Lu₄ZrSn₃O₁₄ (space group R3̄m) was studied in PBEsol, where its conduction-band effective mass equals 0.36 m_0.

Mg₂Hg₂Zn₃S₇ (space group Cm) was studied in r2SCAN, where its conduction-band effective mass equals 0.20 m_0.

Within r2SCAN, KBa₂BiO₅ (space group Immm) (-1.5% (010) biaxial strain) is found to have a conduction-band effective mass of 0.76 m_0.

CaY₂ZrO₆ (space group R3) was studied in LAK, where its conduction-band effective mass equals 0.78 m_0.

SnSSe (space group Pm) was studied in rev-vdW-DF2 (remark: doubtful), where its conduction-band effective mass equals 0.56 m_0.

Within TASK, RbLiPtF₆ (space group P312) (remark: doubtful) is found to have a conduction-band effective mass of 8.92 m_0.

CTe₂ (space group Pbcn) was studied in MS1 (remark: doubtful), where its conduction-band effective mass equals 0.69 m_0.

Within PBEsol, Zn₄SSe₃ (space group Amm2) (-1% [010] uniaxial strain) is found to have a conduction-band effective mass of 0.11 m_0.